[HSE06] orthorhombic Sr2BiPO6 (space group Cmc2_1, orthorhombic): mass density = 5.269 g cm⁻³, mean distance to the closest neighbouring atom = 1.916 angstrom, cell parameter a = 9.311 angstrom, b-axis length = 12.31 angstrom, lattice parameter c = 5.623 angstrom, ⟨d_NN⟩ (Sr site, 7-fold coordination) = 2.619 angstrom
[r2SCAN] monoclinic Ta2NbS4 (space group Pm, monoclinic): mass density = 7.157 g cm⁻³, mean distance to the closest neighbouring atom = 2.476 angstrom, cell parameter a = 9.661 angstrom, b-axis length = 3.345 angstrom, lattice parameter c = 9.662 angstrom, cell angle beta (conventional cell) = 119.9 deg
[r2SCAN] rhombohedral Ca2IrZnO6 (space group R3, rhombohedral): mass density = 6.111 g cm⁻³, mean distance to the closest neighbouring atom = 2.023 angstrom, cell parameter a = 5.548 angstrom, lattice parameter c = 13.26 angstrom, ⟨d_NN⟩ (Ca site, 6-fold coordination) = 2.449 angstrom
[r2SCAN] TiWAl6 (space group C2/m): mass density = 5.409 g cm⁻³, mean distance to the closest neighbouring atom = 2.680 angstrom, cell parameter a = 9.205 angstrom, b-axis length = 3.777 angstrom, lattice parameter c = 7.627 angstrom, cell angle beta (conventional cell) = 114.3 deg
[PBEsol] monoclinic Na2PuCl6 (space group C2/m, monoclinic): mass density = 3.244 g cm⁻³, mean distance to the closest neighbouring atom = 2.608 angstrom, cell parameter a = 12.13 angstrom, b-axis length = 7.285 angstrom, lattice parameter c = 6.735 angstrom, cell angle beta (conventional cell) = 120.1 deg
[r2SCAN] cubic IrSi2 (space group Fm-3m, cubic): mass density = 8.997 g cm⁻³, mean distance to the closest neighbouring atom = 2.460 angstrom, cell parameter a = 5.681 angstrom, ⟨d_NN⟩ (Ir site, 8-fold coordination) = 2.460 angstrom
[r2SCAN+rVV10] rhombohedral Ca2SnI6 (space group R-3m, rhombohedral): mass density = 4.358 g cm⁻³, mean distance to the closest neighbouring atom = 3.153 angstrom, cell parameter a = 4.479 angstrom, lattice parameter c = 63.20 angstrom, ⟨d_NN⟩ (Ca site, 6-fold coordination) = 3.136 angstrom
[HSE06] orthorhombic Li2CuTaSe2S2 (space group Fmm2, orthorhombic): mass density = 4.476 g cm⁻³, mean distance to the closest neighbouring atom = 2.361 angstrom, cell parameter a = 7.799 angstrom, b-axis length = 7.927 angstrom, lattice parameter c = 11.53 angstrom, ⟨d_NN⟩ (Cu site, 4-fold coordination) = 2.425 angstrom
[r2SCAN] rhombohedral Pb6ZnSTe6 (space group R3m, rhombohedral): mass density = 7.728 g cm⁻³, mean distance to the closest neighbouring atom = 3.062 angstrom, cell parameter a = 4.467 angstrom, lattice parameter c = 78.56 angstrom, ⟨d_NN⟩ (Zn site, 6-fold coordination) = 3.014 angstrom
[r2SCAN] AlFeO3 (space group R-3c): mass density = 4.273 g cm⁻³, mean distance to the closest neighbouring atom = 1.792 angstrom, cell parameter a = 5.067 angstrom, lattice parameter c = 13.72 angstrom, ⟨d_NN⟩ (Al site, 3-fold coordination) = 1.734 angstrom
[rVV10] triclinic AsOI (space group P-1, triclinic): mass density = 4.748 g cm⁻³, mean distance to the closest neighbouring atom = 2.159 angstrom, cell parameter a = 4.070 angstrom, b-axis length = 6.269 angstrom, lattice parameter c = 6.648 angstrom, ⟨d_NN⟩ (O site, 2-fold coordination) = 1.871 angstrom
[r2SCAN] orthorhombic Ru2V2CN3 (space group Cmmm, orthorhombic): mass density = 7.933 g cm⁻³, mean distance to the closest neighbouring atom = 2.068 angstrom, cell parameter a = 6.016 angstrom, b-axis length = 8.320 angstrom, lattice parameter c = 2.995 angstrom, ⟨d_NN⟩ (Ru site, 6-fold coordination) = 2.109 angstrom
[r2SCAN] trigonal Hf3ZrSi2Te2 (space group P3m1, trigonal): mass density = 8.973 g cm⁻³, mean distance to the closest neighbouring atom = 2.708 angstrom, cell parameter a = 3.898 angstrom, lattice parameter c = 13.20 angstrom, ⟨d_NN⟩ (Si site, 6-fold coordination) = 2.623 angstrom
[r2SCAN+D3(BJ)] AlSe (space group P63mc): mass density = 3.528 g cm⁻³, mean distance to the closest neighbouring atom = 2.443 angstrom, cell parameter a = 3.742 angstrom, lattice parameter c = 32.90 angstrom, ⟨d_NN⟩ (Al site, 4-fold coordination) = 2.475 angstrom
[PBEsol] tetragonal CrNi6Ge (space group P4/mmm, tetragonal): mass density = 9.171 g cm⁻³, mean distance to the closest neighbouring atom = 2.462 angstrom, cell parameter a = 3.506 angstrom, lattice parameter c = 7.024 angstrom, ⟨d_NN⟩ (Ge site, 12-fold coordination) = 2.497 angstrom
[r2SCAN] tetragonal ZrMoNi2Ge4 (space group P4mm, tetragonal): mass density = 8.172 g cm⁻³, mean distance to the closest neighbouring atom = 2.514 angstrom, cell parameter a = 3.682 angstrom, lattice parameter c = 8.920 angstrom, ⟨d_NN⟩ (Mo site, 12-fold coordination) = 2.797 angstrom